Relaxed structures from a DFT study of Si on Al's site at the As core of the 30° Shockley partial in AlAs (F-43m)

They can include metastable forms and reference structures, such as a clean host or a free molecule. Learned potentials proposed many of the starting structures, and made any amorphous part.

The defect in the dipole's cell (Al287As288Si, charge +1), relaxed in r2SCAN:
576
Lattice="21.4726 -19.6914 0.9582 20.3661 19.6914 -0.876 0 0 16.0645" pbc="T T T"
As 12.514 9.418 -0.374
Al 14.852 10.232 -0.251
Al 28.768 10.231 -0.317
As 17.222 6.149 -0.2
As 24.187 6.131 -0.176
Al 26.5 6.943 -0.233
Al 19.55 6.958 -0.171
As 19.516 9.413 -0.186
As 26.465 9.402 -0.237
Al 21.838 10.226 -0.183
As 14.878 12.693 -0.227
Al 17.211 13.511 -0.153
Al 24.15 13.499 -0.18
As 21.947 2.855 -0.091
Al 17.312 3.701 -0.129
Al 24.261 3.674 -0.119
As 21.837 12.685 -0.148
As 17.277 15.97 -0.065
As 24.175 15.96 -0.106
Al 15.262 0.446 0.02
Al 22.071 0.4 0.03
Al 19.608 16.806 -0.044
As 12.982 -0.419 0.091
Al 26.909 -2.863 0.224
Al 13.001 -2.938 0.259
As 29.342 -6.954 0.384
As 31.692 -3.599 0.37
Al 10.743 -6.322 0.459
Al 31.671 -6.082 0.475
As 10.772 -3.901 0.458
As 8.4 -7.014 0.589
Al 6.104 -2.9 0.705
Al 34.047 -2.819 0.827
As 6.185 -0.423 0.819
Al 3.929 0.444 0.942
As 41.283 -0.422 1.062
Al 38.98 0.412 1.128
As 34.212 -0.376 1.225
As 4.242 2.887 1.204
Al 6.593 3.695 1.277
As 6.655 6.151 1.373
Al 34.545 3.747 1.476
As 34.585 6.198 1.511
As 32.238 3.019 1.634
Al 9.001 6.933 1.558
Al 11.348 10.269 1.612
As 9.613 -0.608 1.726
As 11.45 2.837 1.692
As 13.712 6.15 1.717
Al 29.955 7.005 1.655
As 29.937 9.454 1.673
Al 13.776 3.699 1.805
Al 27.725 3.68 1.827
As 20.709 6.134 1.844
As 27.663 6.142 1.769
Al 23.028 6.948 1.832
Al 16.047 6.964 1.796
As 16.025 9.42 1.769
As 22.994 9.406 1.821
Al 18.355 10.233 1.821
Al 25.309 10.217 1.78
As 25.3 12.676 1.811
As 30.079 -0.431 1.919
As 18.462 2.864 1.9
As 25.42 2.857 1.894
Al 20.784 3.678 1.907
As 18.367 12.692 1.856
Al 20.69 13.511 1.871
Al 23.061 16.804 1.931
As 23.253 -0.422 2.04
Al 18.599 0.411 2.05
Al 25.562 0.4 2.005
As 20.743 15.971 1.956
As 16.279 -0.413 2.095
Al 11.778 0.433 2.067
As 18.761 -16.816 2.208
Al 21.074 -15.985 2.169
As 21.142 -13.525 2.247
As 21.078 -3.691 2.183
Al 16.437 -2.871 2.207
Al 23.398 -2.876 2.185
Al 16.526 -12.69 2.308
Al 23.463 -12.705 2.256
As 16.53 -10.233 2.333
As 23.49 -10.245 2.284
Al 18.844 -9.422 2.287
Al 25.816 -9.429 2.327
As 18.821 -6.963 2.27
As 25.811 -6.97 2.298
Al 14.175 -6.159 2.344
Al 21.139 -6.149 2.252
As 14.129 -3.685 2.298
As 28.098 -3.691 2.273
Al 30.422 -2.832 2.307
Al 32.213 0.667 2.302
Al 28.14 -6.148 2.368
Al 9.562 -3.016 2.385
As 30.499 -10.282 2.469
Al 11.893 -9.455 2.462
As 11.878 -7.001 2.493
As 32.841 -6.946 2.514
Al 7.239 -6.207 2.609
Al 35.185 -6.157 2.729
As 7.255 -3.75 2.662
Al 7.506 0.427 2.724
As 35.241 -3.697 2.815
Al 37.595 -2.885 2.909
As 2.859 -0.422 2.96
Al 0.56 0.42 3.026
As 37.821 -0.43 3.112
Al 35.518 0.373 3.214
As 7.824 2.831 3.265
As 35.666 2.856 3.444
Al 33.431 6.994 3.539
Al 10.185 3.606 3.629
As 10.184 6.083 3.599
As 12.515 9.422 3.645
Al 31.144 3.822 3.675
As 31.102 6.257 3.661
Al 12.514 6.951 3.703
Al 28.778 10.242 3.696
As 14.948 2.864 3.845
As 28.888 2.857 3.824
As 17.215 6.138 3.817
As 24.192 6.134 3.838
Al 19.544 6.952 3.847
Al 26.504 6.955 3.781
As 19.517 9.411 3.83
As 26.471 9.414 3.778
Al 14.85 10.24 3.766
Al 21.839 10.227 3.834
As 14.87 12.703 3.792
Al 24.163 13.508 3.836
As 21.949 2.857 3.923
Al 17.284 3.683 3.89
Al 24.259 3.676 3.895
As 21.847 12.689 3.867
Al 17.204 13.514 3.866
As 24.219 15.975 3.909
As 26.686 -0.424 4.047
Al 22.088 0.402 4.034
Al 28.992 0.379 3.964
As 17.26 15.973 3.96
Al 19.59 16.805 3.976
As 19.781 -0.418 4.053
Al 15.083 0.419 4.083
As 22.226 -16.81 4.17
Al 17.6 -15.994 4.23
Al 24.553 -15.981 4.179
As 17.6 -3.692 4.213
As 24.573 -3.697 4.215
Al 19.911 -2.873 4.18
Al 26.898 -2.871 4.248
As 12.746 -0.422 4.192
As 17.667 -13.527 4.301
As 24.628 -13.522 4.265
Al 19.981 -12.705 4.263
Al 26.958 -12.704 4.331
As 19.999 -10.243 4.292
As 26.996 -10.241 4.347
Al 15.371 -9.424 4.35
Al 22.32 -9.426 4.288
As 15.348 -6.964 4.338
As 22.304 -6.966 4.269
Al 17.659 -6.151 4.278
Al 24.63 -6.154 4.292
Al 12.952 -2.88 4.301
As 13.068 -10.252 4.439
As 29.347 -6.949 4.399
As 31.707 -3.589 4.382
Al 29.332 -9.424 4.453
Al 10.684 -6.151 4.484
Al 31.676 -6.077 4.489
As 10.642 -3.652 4.491
As 8.392 -6.993 4.604
Al 6.172 -2.898 4.718
Al 34.086 -2.85 4.829
As 6.446 -0.431 4.802
Al 4.098 0.415 4.936
Al 32.283 0.666 4.891
As 41.22 -0.422 5.087
Al 38.921 0.414 5.162
As 4.268 2.871 5.213
As 34.424 -0.443 5.258
Al 6.61 3.682 5.271
As 6.664 6.144 5.378
Al 34.569 3.753 5.476
As 34.593 6.203 5.528
Al 9.001 6.944 5.569
Al 11.347 10.273 5.628
As 11.399 2.793 5.719
As 32.281 2.998 5.654
As 13.697 6.127 5.735
Al 29.948 7.013 5.685
As 29.934 9.459 5.693
Al 13.742 3.666 5.82
Al 27.715 3.683 5.816
As 27.658 6.145 5.782
Al 23.029 6.945 5.847
Al 16.034 6.952 5.81
As 16.02 9.411 5.782
As 22.992 9.402 5.838
Al 18.351 10.227 5.835
Al 25.306 10.211 5.797
As 25.292 12.667 5.833
As 18.464 2.863 5.911
As 25.412 2.857 5.907
Al 20.784 3.678 5.921
As 20.71 6.133 5.86
As 18.367 12.687 5.868
Al 20.69 13.509 5.883
Al 23.062 16.808 5.932
As 30.277 -0.365 5.961
Al 18.619 0.411 6.041
Al 25.525 0.399 6.035
As 20.746 15.97 5.962
As 16.317 -0.418 6.061
As 23.223 -0.425 6.067
As 18.747 -16.815 6.224
Al 21.064 -15.984 6.186
As 21.07 -3.691 6.204
Al 16.435 -2.875 6.211
Al 23.39 -2.878 6.203
As 21.139 -13.523 6.263
Al 16.53 -12.684 6.323
Al 23.46 -12.698 6.272
As 23.492 -10.239 6.299
Al 18.843 -9.418 6.305
Al 25.82 -9.422 6.345
As 18.816 -6.959 6.291
As 25.82 -6.961 6.314
Al 14.18 -6.169 6.35
Al 21.135 -6.149 6.271
As 14.135 -3.708 6.286
As 28.124 -3.671 6.285
Al 30.452 -2.795 6.319
Al 11.651 0.397 6.287
As 16.529 -10.225 6.353
Al 11.891 -9.458 6.444
As 11.88 -7.008 6.437
Al 28.152 -6.135 6.384
As 30.498 -10.275 6.486
As 32.838 -6.942 6.532
Al 7.231 -6.221 6.637
Al 9.53 -3.012 6.625
As 7.229 -3.772 6.717
Al 35.181 -6.154 6.756
As 35.229 -3.694 6.857
Al 37.58 -2.877 6.937
As 2.873 -0.415 6.909
Al 0.572 0.421 6.996
Al 7.364 0.444 6.95
As 37.772 -0.418 7.171
As 9.536 -0.605 7.255
Al 35.469 0.434 7.302
As 7.778 2.861 7.302
As 35.666 2.893 7.472
Al 10.154 3.62 7.636
As 10.174 6.092 7.616
Al 33.426 7.001 7.552
Al 31.122 3.757 7.665
As 31.111 6.21 7.666
Al 12.508 6.951 7.715
As 12.514 9.422 7.66
Al 28.767 10.23 7.716
As 28.854 2.882 7.83
As 17.218 6.144 7.83
Al 26.499 6.942 7.8
As 19.514 9.41 7.847
As 26.463 9.4 7.796
Al 14.852 10.234 7.781
Al 21.835 10.223 7.85
As 14.878 12.695 7.805
Al 29.028 0.432 7.913
As 14.966 2.863 7.852
As 21.945 2.854 7.941
Al 17.29 3.692 7.898
Al 24.259 3.672 7.914
As 24.186 6.129 7.856
Al 19.545 6.954 7.861
As 21.833 12.681 7.885
Al 17.211 13.512 7.879
Al 24.146 13.496 7.852
As 24.167 15.956 7.928
As 26.725 -0.414 8.031
As 17.276 15.971 7.968
Al 19.608 16.807 7.989
As 19.748 -0.416 8.084
Al 15.233 0.423 8.078
Al 22.064 0.399 8.063
As 22.229 -16.811 8.177
Al 24.557 -15.982 8.182
As 17.583 -3.686 8.234
As 24.582 -3.691 8.227
Al 19.898 -2.871 8.199
As 12.988 -0.457 8.188
Al 17.607 -15.987 8.253
As 17.67 -13.522 8.317
As 24.629 -13.524 8.273
Al 19.983 -12.703 8.28
Al 26.963 -12.715 8.34
As 20.003 -10.241 8.307
Al 22.323 -9.424 8.304
As 22.31 -6.965 8.282
Al 17.648 -6.147 8.297
Al 24.635 -6.149 8.306
Al 13.007 -2.923 8.314
Al 26.908 -2.864 8.256
As 26.997 -10.25 8.362
Al 15.36 -9.421 8.37
As 15.332 -6.957 8.364
As 29.343 -6.955 8.419
As 31.693 -3.599 8.403
As 13.048 -10.233 8.453
Al 29.331 -9.43 8.473
Al 10.739 -6.316 8.49
Al 31.671 -6.082 8.509
As 10.775 -3.901 8.491
As 8.398 -7.017 8.621
Al 6.095 -2.904 8.735
Al 34.048 -2.819 8.859
As 6.143 -0.429 8.867
Al 3.904 0.446 8.982
As 41.283 -0.422 9.093
Al 38.98 0.411 9.159
As 4.233 2.887 9.238
As 34.214 -0.376 9.256
Al 6.586 3.692 9.297
As 6.652 6.148 9.408
Al 34.546 3.747 9.507
As 34.585 6.198 9.542
Al 8.998 6.927 9.596
Al 11.347 10.266 9.646
As 11.441 2.827 9.703
As 32.238 3.019 9.666
As 13.708 6.143 9.746
Al 29.954 7.003 9.688
As 29.937 9.452 9.706
As 9.579 -0.621 9.787
Al 13.767 3.69 9.82
As 27.662 6.141 9.801
Al 16.043 6.96 9.825
As 16.023 9.416 9.801
Al 25.306 10.214 9.812
As 25.296 12.672 9.843
As 18.458 2.862 9.927
As 25.42 2.856 9.926
Al 20.78 3.677 9.937
Al 27.725 3.679 9.859
As 20.707 6.132 9.877
Al 23.026 6.946 9.865
As 22.991 9.403 9.854
Al 18.352 10.231 9.853
As 18.365 12.69 9.889
Al 20.687 13.509 9.904
As 30.079 -0.431 9.95
Al 25.562 0.4 10.035
As 20.74 15.97 9.99
Al 23.057 16.803 9.964
As 16.286 -0.414 10.147
As 23.254 -0.423 10.07
Al 11.746 0.421 10.095
Al 18.603 0.411 10.094
As 18.761 -16.816 10.239
Al 21.073 -15.985 10.201
As 21.078 -3.692 10.212
Al 16.438 -2.872 10.247
Al 23.398 -2.877 10.215
As 21.142 -13.525 10.278
Al 16.526 -12.69 10.338
Al 23.463 -12.705 10.287
As 23.49 -10.245 10.315
Al 18.843 -9.422 10.317
As 18.821 -6.963 10.3
As 25.811 -6.97 10.329
Al 21.139 -6.149 10.283
As 14.131 -3.689 10.349
As 28.098 -3.691 10.304
Al 30.421 -2.832 10.339
Al 32.213 0.666 10.333
As 16.529 -10.233 10.363
Al 25.816 -9.429 10.358
Al 14.175 -6.162 10.387
Al 28.14 -6.148 10.401
Al 9.553 -3.026 10.41
As 30.498 -10.286 10.509
Al 11.894 -9.461 10.492
As 11.88 -7.009 10.519
As 32.84 -6.948 10.549
Al 7.235 -6.213 10.639
As 7.248 -3.758 10.694
Al 35.184 -6.158 10.762
As 35.241 -3.698 10.848
Al 7.483 0.411 10.755
Al 37.594 -2.885 10.942
As 2.843 -0.423 11.001
As 37.821 -0.43 11.145
Al 0.549 0.42 11.063
Al 35.518 0.373 11.246
As 7.804 2.817 11.296
As 35.666 2.856 11.476
Al 10.161 3.568 11.627
As 10.186 6.052 11.646
Al 33.432 6.991 11.571
Al 31.144 3.821 11.707
As 31.102 6.255 11.693
Al 12.513 6.937 11.732
As 12.512 9.41 11.678
Al 28.777 10.238 11.729
As 17.212 6.134 11.848
Al 26.503 6.954 11.813
As 26.469 9.412 11.81
Al 14.847 10.234 11.798
As 14.868 12.698 11.824
As 14.947 2.861 11.869
As 28.888 2.857 11.856
Al 17.29 3.68 11.918
Al 24.26 3.676 11.926
As 24.192 6.134 11.87
Al 19.542 6.95 11.879
As 19.515 9.408 11.862
Al 21.838 10.226 11.866
As 21.846 12.687 11.9
Al 17.202 13.511 11.899
Al 24.162 13.506 11.867
As 24.217 15.973 11.942
Al 28.993 0.379 11.996
As 21.949 2.857 11.953
As 17.258 15.971 11.993
Al 19.588 16.804 12.009
As 19.796 -0.42 12.086
As 26.687 -0.424 12.078
Al 15.099 0.428 12.136
Al 22.098 0.403 12.067
As 22.223 -16.81 12.203
Al 24.549 -15.979 12.212
As 17.609 -3.698 12.246
As 24.574 -3.697 12.246
Al 19.919 -2.876 12.213
Al 17.6 -15.994 12.262
As 17.667 -13.528 12.332
As 24.625 -13.521 12.299
Al 19.981 -12.706 12.294
As 19.999 -10.244 12.323
Al 22.32 -9.427 12.32
As 22.305 -6.967 12.299
Al 17.664 -6.157 12.311
Al 24.63 -6.154 12.324
Al 26.898 -2.87 12.28
As 12.708 -0.425 12.284
Al 26.954 -12.702 12.362
As 26.994 -10.24 12.38
Al 15.374 -9.432 12.383
As 15.353 -6.974 12.373
As 29.346 -6.949 12.433
As 31.707 -3.59 12.415
Al 12.947 -2.913 12.357
As 13.069 -10.256 12.471
Al 29.33 -9.424 12.488
Al 10.687 -6.177 12.511
Al 31.675 -6.078 12.522
As 10.642 -3.682 12.506
As 8.389 -6.998 12.635
Al 6.169 -2.901 12.746
As 6.435 -0.433 12.837
Al 34.085 -2.85 12.862
Al 32.283 0.665 12.922
Al 4.088 0.416 12.97
As 41.216 -0.423 13.125
Al 38.918 0.414 13.197
As 4.266 2.871 13.246
As 34.424 -0.443 13.291
Al 6.606 3.689 13.298
As 6.66 6.146 13.411
Al 34.569 3.752 13.508
As 34.593 6.202 13.561
Al 8.999 6.935 13.603
As 32.281 2.997 13.686
Al 29.949 7.012 13.718
As 29.934 9.458 13.726
Al 11.346 10.269 13.66
As 11.423 2.725 13.796
Al 27.716 3.683 13.849
As 13.687 6.107 13.769
As 27.658 6.145 13.814
Al 16.032 6.941 13.842
As 16.016 9.402 13.815
Al 25.309 10.214 13.829
As 18.469 2.864 13.942
As 25.412 2.857 13.939
Al 13.785 3.647 13.866
As 20.712 6.135 13.891
Al 23.031 6.947 13.879
As 22.994 9.405 13.87
Al 18.348 10.223 13.867
As 18.366 12.683 13.9
As 25.297 12.673 13.864
Al 20.689 13.507 13.915
As 30.277 -0.365 13.993
Al 20.79 3.68 13.952
As 20.746 15.969 13.994
Al 23.062 16.808 13.964
As 16.338 -0.425 14.088
As 23.229 -0.425 14.1
Al 18.64 0.413 14.07
Al 25.529 0.4 14.068
Al 21.062 -15.984 14.219
As 21.076 -3.694 14.236
Al 16.451 -2.884 14.243
Al 23.395 -2.878 14.236
As 18.746 -16.815 14.257
As 21.137 -13.523 14.296
Al 23.458 -12.697 14.305
As 23.49 -10.238 14.331
Al 18.845 -9.422 14.337
As 18.821 -6.963 14.323
As 25.819 -6.96 14.346
Al 21.139 -6.151 14.303
As 14.151 -3.722 14.322
As 28.123 -3.669 14.317
Si 11.659 0.379 14.32
Al 16.531 -12.688 14.355
As 16.531 -10.23 14.386
Al 25.818 -9.422 14.377
Al 14.186 -6.187 14.384
Al 28.151 -6.133 14.416
Al 30.452 -2.795 14.351
As 30.498 -10.282 14.518
Al 11.893 -9.465 14.478
As 11.882 -7.015 14.471
As 32.837 -6.946 14.564
Al 9.556 -3.048 14.629
Al 7.239 -6.216 14.669
As 7.239 -3.758 14.748
Al 35.18 -6.156 14.788
As 35.227 -3.696 14.89
As 2.874 -0.416 14.946
Al 37.579 -2.877 14.97
Al 0.572 0.421 15.032
Al 7.375 0.473 14.953
As 9.577 -0.606 15.226
As 37.77 -0.419 15.205
Al 35.468 0.434 15.335
As 7.786 2.875 15.332
As 35.665 2.893 15.505
As 10.182 6.077 15.642
Al 33.426 7 15.586
Al 10.161 3.603 15.714
Al 31.122 3.757 15.698
As 31.111 6.21 15.699
Al 12.512 6.948 15.752
Al 29.028 0.432 15.946
As 14.986 2.877 15.901
As 28.854 2.882 15.862
As 19.757 -0.417 16.114
As 26.726 -0.414 16.066
As 22.23 -16.81 16.21
Al 24.558 -15.981 16.217
Al 19.905 -2.872 16.231
Al 17.607 -15.987 16.287
As 24.628 -13.523 16.306
Al 19.983 -12.703 16.314
As 20.004 -10.242 16.341
Al 22.323 -9.424 16.338
As 22.311 -6.965 16.316
Al 17.653 -6.152 16.329
Al 24.635 -6.149 16.339
As 17.592 -3.691 16.267
As 24.583 -3.691 16.261
As 17.67 -13.523 16.351
Al 26.96 -12.713 16.374
As 26.995 -10.248 16.394
Al 15.363 -9.428 16.403
As 15.338 -6.967 16.397
As 13.048 -10.233 16.489
Al 29.329 -9.428 16.502
